MnCo3Ga2 [Cmmm], (001) surface, ending in half a plane of MnGa2 over 3 Co
functional: r2SCAN
mean of the two principal surface stresses (tension positive): 2.5 N/m

(100)-oriented NiPdTe surface [Pnma, no. 62], Te termination above Ni
functional: r2SCAN
mean of the two principal surface stresses (tension positive): 1.4 N/m

Li5NBr2 [Immm], (001) surface, ending in Br over 2 Li
functional: r2SCAN
mean of the two principal surface stresses (tension positive): 0.3 N/m

(100)-oriented SrCu₄SbP₂ surface [P4/mmm, no. 123], half a plane of Cu₂P₂ termination above SrCu₂Sb
functional: r2SCAN
mean of the two principal surface stresses (tension positive): 0.4 N/m

Sr3Mg2Cu2As4 [P-3m1], (0001) surface, ending in Mg over As
functional: r2SCAN
mean of the two principal surface stresses (tension positive): 0.7 N/m

C14 YOs2 [P63/mmc], (10-11) surface, ending in half a plane of Os over YOs
functional: r2SCAN
mean of the two principal surface stresses (tension positive): 2.9 N/m

(201̄)-oriented Ag₂RuO₂F₄ surface [C2/m, no. 12], 2 F termination above Ag
functional: r²SCAN+rVV10
mean of the two principal surface stresses (tension positive): -0.3 N/m

Y6AsO12 [R-3], (21-34) surface, ending in Y6AsO12 over Y6AsO12
functional: r2SCAN
mean of the two principal surface stresses (tension positive): 0.6 N/m

Ca5As3 [P63/mcm], (10-11) surface, ending in half a plane of Ca over As
functional: r²SCAN+rVV10
mean of the two principal surface stresses (tension positive): 0.0 N/m

(100)-oriented Ca₅Pt₃ surface [I4/mcm, no. 140], Ca termination above Pt
functional: r2SCAN
mean of the two principal surface stresses (tension positive): -0.3 N/m

(011̄2)-oriented BaYPd₂As₂ surface [P3̄m1, no. 164], Pd termination above As
functional: r2SCAN
mean of the two principal surface stresses (tension positive): 0.7 N/m

Sr9Sn3O2 [P-3m1], (01-12) surface, ending in half a plane of Sr over Sr3Sn3O2
functional: r2SCAN
mean of the two principal surface stresses (tension positive): 0.8 N/m

Zr4N3 [C2/m], (001) surface, ending in Zr over N, Zr and N
functional: r2SCAN
mean of the two principal surface stresses (tension positive): 1.2 N/m

rhodium dioxide (RhO₂) [P4₂/mnm, no. 136], (100) slab, O termination above Rh
functional: r2SCAN
mean of the two principal surface stresses (tension positive): 2.4 N/m

Cd5ZnO6 [C2/m], (11-1) surface, ending in O over 2 Cd
functional: r2SCAN
mean of the two principal surface stresses (tension positive): 0.8 N/m

(103)-oriented HfNb₂C₂ surface [Immm, no. 71], Nb termination above HfC₂
functional: r2SCAN
mean of the two principal surface stresses (tension positive): 3.1 N/m